DFT results

formula  space group  system  method  result
SnSi7C8  P3m1  -  GGA-PBE  a-axis length 3.155 Å; unit-cell parameter c 20.76 Å; mass per unit volume 3.819 g/cm^3; average nearest-neighbour interatomic distance 1.906 Å; distance from carbon to the closest atom in its first coordination shell 1.856 Å; longest C bond length in the first coordination shell 2.054 Å
WMo3S8  Imm2  +2% biaxial strain in the (010) plane  PBE+D3(BJ)  a-axis length 3.213 Å; unit cell dimension b 24.01 Å; unit-cell parameter c 5.565 Å; mass per unit volume 5.633 g/cm^3; average nearest-neighbour interatomic distance 2.414 Å; distance from sulfur to the closest atom in its first coordination shell 2.411 Å